First-principles data

Within r2SCAN, Cr$_{4}$Ir$_{5}$Zn (space group #123) (remark: metallic, and in good metals electrons carry most of the heat) is found to have a B/G of 1.86, a longitudinal sound velocity of 5.10 km/s, a shear wave velocity of 2.85 km/s, an average sound speed v$_{avg}$ of 3.17 km/s, a θ$_{Debye}$ of 396 K and a lower limit of lattice thermal conductivity of 1.1 W/mK.
FeCrV$_{2}$O$_{8}$ (space group #12) was studied in r2SCAN+U, where its B/G equals 2.67, its longitudinal sound velocity equals 7.75 km/s, its shear wave velocity equals 3.87 km/s, its average sound speed v$_{avg}$ equals 4.34 km/s, its θ$_{Debye}$ equals 565 K and its lower limit of lattice thermal conductivity equals 1.6 W/mK.